Calculated properties

DFT-HSE06 run on nine-layer rhombohedral RuBaO3, uniaxial [0001] strain of +1.6% finished: computed band gap = 0.0 eV
rVV10 run on As3PTe6 (space group Pm) finished: energy of formation = 0.0 eV per atom
HISS run on CdCu2GeS2Te2 (space group #42) (remark: doubtful) finished: hole mass (harmonic mean over directions) = 0.333 m_e
B3LYP run on In2Ag2GeO6 (space group #12) finished: shear modulus (Hill average) = 33.19 GPa, Young's modulus (Hill average) = 89.26 GPa, Poisson's ratio (Hill average) = 0.345, longitudinal speed of sound in a polycrystal = 4.799 km/s, transverse speed of sound in a polycrystal = 2.336 km/s, elastic Debye temperature = 315.1 K
r2SCAN-L run on Ca2FeO3 (space group Immm) (remark: doubtful) finished: largest spin moment on one atom = 2.398 μB
vdW-DF3-opt1 run on AlInGa4P4Sb2 (space group C2) finished: hole mass (harmonic mean over directions) = 0.121 m_e, energy of mixing from InGa2P2Sb and AlGa2P2Sb in the Imm2 structure = -0.311 meV/atom
MACE-MPA-0 (machine-learned potential) run on Rh6AlHf2Sc3 (space group #71), biaxially strained by -3.6% in the (010) plane, cell otherwise fixed finished: lowest optical phonon at the zone centre (negative if imaginary) = 90.85 cm⁻¹
HISS run on Ru3Zn (space group P-6m2) finished: computed band gap = 0.0 eV
DFT-r2SCAN run on Al2MgGe2 (space group #164) (remark: without LO-TO splitting) finished: top optical phonon = 325 cm⁻¹
SevenNet-0 (machine-learned potential) run on Cu3S2Se (space group #160) finished: lowest optical phonon at the zone centre (negative if imaginary) = 44.26 cm⁻¹
DFT (LDA) run on Hf2TiSe6 (space group R-3) finished: volume = 22 Å³ per atom
vdW-DF-cx run on ZnCo2Fe (space group #225) finished: volume = 11 Å³ per atom
DFT-PBEsol run on NiAl (space group P213) (remark: without LO-TO splitting) finished: top optical phonon = 397 cm⁻¹
PET-OMAD-S (machine-learned potential) run on SnMg2Te3 (space group #71) finished: bulk modulus = 45 GPa
DFT-PBEsol run on Al2GaFe3 (space group #123) (remark: without LO-TO splitting) finished: top optical phonon = 345 cm⁻¹
DFT-r2SCAN run on Zn2HgCdTe4 (space group #8) finished: computed band gap = 0.8 eV
DFT-PBEsol run on rock-salt SnSe finished: lattice constant a = 5.933 Å, density = 6.286 g/cm³, mean distance to the nearest neighbour = 2.967 Å, mean distance from Sn to its 6 nearest neighbours = 2.967 Å [lab value: a = 6.02 Å (cF8); SnSe (orthorhombic, Pnma): density 6.179 g/cm³ (300 K)]
DFT-r2SCAN run on L12-ordered CuAu3, +2.4% [110]/[001] shear strain (remark: without LO-TO splitting) finished: top optical phonon = 161 cm⁻¹
HSE12+SOC run on CaAgGa2Si (space group Imm2), on the lattice of CaCuGa2Si finished: density of states within about 0.2 eV of the Fermi level = 0.150 states/eV per atom
DFT-PBEsol run on Pt2Hf (space group #139) finished: elastic constant C13 = 166.3 GPa, elastic constant C33 = 331.2 GPa, elastic constant C44 = 76.70 GPa, Drude plasma energy (mean over directions) = 4.842 eV, Drude plasma energy (in the basal plane) = 5.125 eV, Drude plasma energy (along c) = 4.217 eV
PET-OMAD-S (machine-learned potential) run on Ag2BaSi2 (space group #139) (remark: without LO-TO splitting) finished: top optical phonon = 361 cm⁻¹
DFT-HSE06 run on w-AlN, +1.5% [0001]/[1-100] shear strain finished: computed smallest direct gap = 5.634 eV, energy relative to the unstrained cell = 0.892 meV/atom, shear stress = 1.847 GPa [lab value: unstrained AlN (adamantine, P63mc): band gap 6.2 eV (300 K)]
DFT-r2SCAN run on Ir3Mg (space group #44), biaxially strained by -2.25% in the (001) plane, cell otherwise fixed finished: mean distance to the nearest neighbour = 2.621 Å, shortest distance from Mg to its first shell of neighbours = 2.614 Å, longest distance from Mg to its first shell of neighbours = 2.789 Å
optPBE-vdW run on Zn3MgSTe3 (space group #38) finished: lowest optical phonon at the zone centre (negative if imaginary) = 37.51 cm⁻¹